BaY2O4 (space group Fd-3m)
functional: DFT-r2SCAN
electron effective mass m*: 0.47 m0

trigonal Cd5HgS4Se2 (space group P-3m1)
functional: DFT-PBEsol
volume: 20.6 Å3/atom

orthorhombic NbVRh2Pt2Zn2 (space group C222)
functional: DFT-HSE06
net spin moment: 0.18 μ_B/atom

cubic MgScZnSn (space group F-43m)
functional: PET-OMAD-S (machine-learned potential)
bulk modulus B: 60 GPa

MoAlSi (space group P3212)
functional: PBEsol+DMFT
maximum PM-phase persistent d-shell moment: 0.148 μB
largest instantaneous d-shell magnetic moment: 1.730 μB
quasiparticle mass renormalization: 1.109

K4ZnSb2 (space group R-3m), -1% biaxial strain in the (10-10) plane
functional: DFT-HSE06
remark: without LO-TO splitting
highest optical phonon frequency at Γ: 283 cm^-1

hexagonal RbAgTe (space group P63/mmc)
functional: DFT-PBEsol
electron effective mass m*: 0.06 m0

monoclinic Zr2CrMn2Fe (space group C2/m)
functional: MACE-MPA-0 (machine-learned potential)
remark: without LO-TO splitting
highest optical phonon frequency at Γ: 339 cm^-1

trigonal RbMgBiBr6 (space group P312), in the CsMgBiBr6 lattice
functional: DFT-HSE06
mean NN distance: 2.831 Å
⟨dNN⟩ (Rb site, 6-fold coordination): 3.651 Å

hexagonal Ba2CuAu (space group P63/mmc), +0.75% strain applied along the [1-100] axis
functional: DFT-r2SCAN
D(E) averaged from about 0.2 eV below to about 0.2 eV above EF: 0.649 states/eV per atom
strain-induced change in total energy: 0.228 meV/atom
applied uniaxial stress (σ > 0 for tension): 0.271 GPa

trigonal SiGe (space group P-3m1)
functional: DFT-PBEsol
Hill shear modulus: 53.06 GPa
Hill-averaged Young's modulus: 130.6 GPa
energy relative to zinc blende: 10.30 meV/atom
VRH Poisson's ratio: 0.231
HV (empirical estimate): 8.011 GPa
polycrystalline longitudinal sound velocity: 6.213 km s⁻¹

orthorhombic La2AgAu (space group Amm2)
functional: PET-MAD-S 1.6 (machine-learned potential)
remark: without LO-TO splitting
highest optical phonon frequency at Γ: 124 cm^-1

cubic Li2IrSb (space group F-43m)
functional: rev-vdW-DF2
D(E) averaged from about 0.2 eV below to about 0.2 eV above EF: 0.481 states/eV per atom
avg. Fermi velocity vF: 6.568 10⁵ m/s

zinc-blende CdSe, -0.8% strain applied along the [111] axis
functional: WC
calculated bandgap: 0.40 eV
measured: unstrained CdSe (zincblende, F-43m): band gap 1.7 eV (300 K)

orthorhombic Si3C (space group Imm2)
functional: DFT-r2SCAN
lattice parameter a: 3.414 Å
b: 11.52 Å
c-axis length: 6.092 Å
ρ: 2.670 g/cc
mean NN distance: 2.001 Å
shortest Si nearest-neighbour distance: 1.992 Å

monoclinic ScInN2 (space group C2/m)
functional: MACE-MPA-0 (machine-learned potential)
remark: without LO-TO splitting
highest optical phonon frequency at Γ: 541 cm^-1

Co2AlGe2 (space group P-3m1), +2% biaxial strain in the (0001) plane, other dimensions held
functional: DFT-HSE06
lowest optical phonon frequency at Γ (imaginary shown as negative): 129.9 cm^-1

triclinic I8BrCl3 (space group P1), -0.75% isotropic strain within the (100) plane
functional: rVV10
lowest optical phonon frequency at Γ (imaginary shown as negative): 16.91 cm^-1

triclinic Ag4Zn2Si2Se3S5 (space group P1), +4.5% strain along [100], no Poisson relaxation
functional: DFT-r2SCAN
static εr: 9.8

monoclinic Au10ZnAg (space group C2/m)
functional: DFT-HSE06
E_f: -0.07 eV atom⁻¹

trigonal InGa5As6 (space group P3m1)
functional: DFT-HSE06
calculated bandgap: 0.85 eV

hexagonal IrAl2 (space group P-62m)
functional: MS-B86bl
D(E) averaged from about 0.2 eV below to about 0.2 eV above EF: 0.251 states/eV per atom

rhombohedral Na2BaSnCl6 (space group R3), in the Na2SrSnCl6 lattice
functional: DFT-HSE06
lowest optical phonon frequency at Γ (imaginary shown as negative): 61.45 cm^-1

beta-SrGeP2O8, +1% strain along [010], no Poisson relaxation
functional: DFT-r2SCAN
strain-induced change in total energy: 1.070 meV/atom
applied uniaxial stress (σ > 0 for tension): 2.782 GPa